Calculated properties

In+Gd co-substituted AlN in the zinc blende structure (cation site fractions: In 8.33%, Gd 8.33%), no applied stress, one SQS realization with cell contents Al₄₀In₄Gd₄N₄₈
functional: HSE06 on r²SCAN+rVV10 geometries
remark: not checked against measurements
energy relative to the wurtzite phase: 54.0 meV per formula unit

sphalerite-type ZnS with Mg occupying 8.33% of the cation sublattice, no applied stress, one SQS realization with cell contents Zn₄₄Mg₄S₄₈
functional: GGA-PBEsol
remark: not checked against measurements
energy relative to the wurtzite phase: -4.0 meV per formula unit

cubic rocksalt (B1) ZnO with lithium and yttrium substituting 16.7% and 16.7% of the cations, respectively, no applied stress, one SQS realization with cell contents Zn₃₂Li₈Y₈O₄₈
functional: LDA
remark: the same calculation in r2SCAN+rVV10 missed its lab check
energy relative to the wurtzite phase: 31.2 meV per formula unit

Li+P co-substituted GaN in the zinc blende structure (cation site fractions: Li 4.17%, P 4.17%), no applied stress, one SQS realization with cell contents Ga₄₄Li₂P₂N₄₈
functional: LDA
remark: not checked against measurements
energy relative to the wurtzite phase: 34.7 meV per formula unit

Li+Sc co-substituted ZnO in the zinc blende structure (cation site fractions: Li 16.7%, Sc 16.7%), no applied stress, one SQS realization with cell contents Zn₃₂Li₈Sc₈O₄₈
functional: GGA-PBEsol
remark: not checked against measurements
energy relative to the wurtzite phase: 15.3 meV per formula unit

ZnO, layered hexagonal, buckling suppressed by constraint, Mn dopant on 4.17% of cation sites, no applied stress, one SQS realization with cell contents Zn₄₆Mn₂O₄₈
functional: r²SCAN
remark: not checked against measurements; a structure has almost no gap, so the k-mesh may be too coarse
energy relative to the wurtzite phase: 114.8 meV per formula unit

sphalerite-type BeO with Zn occupying 8.33% of the cation sublattice, no applied stress, one SQS realization with cell contents Be₄₄Zn₄O₄₈
functional: r²SCAN+rVV10
remark: not checked against measurements
energy relative to the wurtzite phase: 9.6 meV per formula unit

rock salt AlN with Ca on 12.5% of the cation sites and Sn on 12.5% of the cation sites, stress-free, one quasi-random Al36Ca6Sn6N48 cell
functional: LDA
remark: the same calculation in r2SCAN+rVV10 missed its lab check
energy relative to the wurtzite phase: 248.6 meV per formula unit

zinc blende BeO, σ = 0
functional: LDA
remark: not checked against measurements
energy relative to the wurtzite phase: 12.3 meV per formula unit

Sr+Zr co-substituted AlN in the zinc blende structure (cation site fractions: Sr 12.5%, Zr 12.5%), no applied stress, one SQS realization with cell contents Al₃₆Sr₆Zr₆N₄₈
functional: LDA
remark: not checked against measurements
energy relative to the wurtzite phase: 71.8 meV per formula unit

rock salt AlN with Mg on 25% of the cation sites and Ge on 25% of the cation sites, stress-free, one quasi-random Al24Mg12Ge12N48 cell
functional: r²SCAN+rVV10
remark: this method missed its lab check
energy relative to the wurtzite phase: 334.6 meV per formula unit

B3 (zinc blende) Al₀.₆₇Sc₀.₃₃N substitutionally doped with 4.17 cation% Zn and 4.17 anion% O, no applied stress, one SQS realization with cell contents Al₃₀Sc₁₆Zn₂N₄₆O₂
functional: HSE06 on r²SCAN+rVV10 geometries
remark: not checked against measurements
energy relative to the wurtzite phase: 108.4 meV per formula unit

zinc blende polymorph of AlN with an anion-site P fraction of 4.17%, no external stress, supercell composition Al₄₈P₂N₄₆
functional: HSE06 on r²SCAN+rVV10 geometries
remark: not checked against measurements
energy relative to the wurtzite phase: 56.9 meV per formula unit

Ca+Ti co-substituted Al₀.₆₇Sc₀.₃₃N in the zinc blende structure (cation site fractions: Ca 8.33%, Ti 8.33%), no applied stress, one SQS realization with cell contents Al₂₄Sc₁₆Ti₄Ca₄N₄₈
functional: r²SCAN
remark: not checked against measurements
energy relative to the wurtzite phase: 122.4 meV per formula unit

B1-phase Zn₀.₆₇Mg₀.₃₃O with Sr occupying 4.17% of cation sites, no applied stress, one SQS realization with cell contents Zn₃₀Mg₁₆Sr₂O₄₈
functional: LDA
remark: the same calculation in r2SCAN+rVV10 missed its lab check
energy relative to the wurtzite phase: 62.3 meV per formula unit

(Mg, W) co-doped layered hexagonal AlN with 6.25% Mg and 2.08% W on the cation sites, layers held flat, no applied stress, one SQS realization with cell contents Al₄₄Mg₃WN₄₈
functional: r²SCAN
remark: not checked against measurements
energy relative to the wurtzite phase: 180.5 meV per formula unit

rock salt GaN with Be on 12.5% of the cation sites and Ge on 12.5% of the cation sites, stress-free, one quasi-random Ga36Be6Ge6N48 cell
functional: r²SCAN+rVV10
remark: this method missed its lab check
energy relative to the wurtzite phase: 865.5 meV per formula unit

zinc blende ZnO with Na on 4.17% of the cation sites and Al on 4.17% of the cation sites, stress-free, one quasi-random Zn44Na2Al2O48 cell
functional: GGA-PBEsol
remark: not checked against measurements
energy relative to the wurtzite phase: 23.3 meV per formula unit

layered hexagonal (held flat) AlN with Ga on 8.33% of the cation sites and Y on 8.33% of the cation sites, stress-free, one quasi-random Al40Ga4Y4N48 cell
functional: r²SCAN
remark: not checked against measurements
energy relative to the wurtzite phase: 256.1 meV per formula unit

rock salt Al0.75Sc0.25N with P on 4.17% of the anion sites, no applied stress, one SQS realization with cell contents Al₃₆Sc₁₂P₂N₄₆
functional: GGA-PBEsol
remark: the same calculation in r2SCAN+rVV10 missed its lab check
energy relative to the wurtzite phase: 153.9 meV per formula unit

(Be, Zr) co-doped layered hexagonal GaN with 16.7% Be and 16.7% Zr on the cation sites, layers held flat, no applied stress, one SQS realization with cell contents Ga₃₂Be₈Zr₈N₄₈
functional: r²SCAN
remark: not checked against measurements
energy relative to the wurtzite phase: 293.1 meV per formula unit

(B, Gd) co-doped layered hexagonal AlN with 8.33% B and 8.33% Gd on the cation sites, layers held flat, no applied stress, one SQS realization with cell contents Al₄₀B₄Gd₄N₄₈
functional: HSE06 on r²SCAN+rVV10 geometries
remark: not checked against measurements
energy relative to the wurtzite phase: 280.2 meV per formula unit

rs-ZnO with 12.5% Al and 6.25% charge-compensating vacancies on the cation sites, no applied stress, one SQS realization with cell contents Zn₃₉Al₆O₄₈
functional: r²SCAN+rVV10
remark: this method missed its lab check
energy relative to the wurtzite phase: 78.4 meV per formula unit

cubic rocksalt (B1) GaN with lithium and silicon substituting 4.17% and 8.33% of the cations, respectively, no applied stress, one SQS realization with cell contents Ga₄₂Si₄Li₂N₄₈
functional: LDA
remark: the same calculation in r2SCAN+rVV10 missed its lab check
energy relative to the wurtzite phase: 792.4 meV per formula unit

(Na, In) co-doped layered hexagonal ZnO with 8.33% Na and 8.33% In on the cation sites, layers held flat, no applied stress, one SQS realization with cell contents Zn₄₀Na₄In₄O₄₈
functional: HSE06 on r²SCAN+rVV10 geometries
remark: not checked against measurements
energy relative to the wurtzite phase: 83.2 meV per formula unit

cubic (B1) Al₀.₇₅Sc₀.₂₅N with 2.08% cation-site Si and 2.08% anion-site C substitution, no applied stress, one SQS realization with cell contents Al₃₅Sc₁₂SiCN₄₇
functional: HSE06 on r²SCAN+rVV10 geometries
remark: the same calculation in r2SCAN+rVV10 missed its lab check
energy relative to the wurtzite phase: 185.8 meV per formula unit

layered hexagonal (held flat) AlN with Li on 12.5% of the cation sites and P on 12.5% of the cation sites, stress-free, one quasi-random Al36Li6P6N48 cell
functional: HSE06 on r²SCAN+rVV10 geometries
remark: not checked against measurements
energy relative to the wurtzite phase: 163.1 meV per formula unit

cubic rocksalt (B1) GaN with magnesium and molybdenum substituting 25% and 8.33% of the cations, respectively, no applied stress, one SQS realization with cell contents Ga₃₂Mg₁₂Mo₄N₄₈
functional: r²SCAN+rVV10
remark: this method missed its lab check
energy relative to the wurtzite phase: 403.7 meV per formula unit

sphalerite-type BeO with Zn occupying 33.3% of the cation sublattice, no applied stress, one SQS realization with cell contents Be₃₂Zn₁₆O₄₈
functional: GGA-PBEsol
remark: not checked against measurements
energy relative to the wurtzite phase: -2.3 meV per formula unit

zinc blende ZnS with Mg on 33.3% of the cation sites, stress-free, one quasi-random Zn32Mg16S48 cell
functional: GGA-PBEsol
remark: not checked against measurements
energy relative to the wurtzite phase: 0.7 meV per formula unit

zinc blende ZnO with Y on 8.33% of the cation sites and compensating vacancies on 4.17% of the cation sites, stress-free, one quasi-random Zn42Y4O48 cell
functional: GGA-PBEsol
remark: not checked against measurements
energy relative to the wurtzite phase: 7.7 meV per formula unit

cubic rocksalt (B1) GaN with lithium and niobium substituting 4.17% and 4.17% of the cations, respectively, no applied stress, one SQS realization with cell contents Ga₄₄Li₂Nb₂N₄₈
functional: r²SCAN
remark: the same calculation in r2SCAN+rVV10 missed its lab check
energy relative to the wurtzite phase: 794.6 meV per formula unit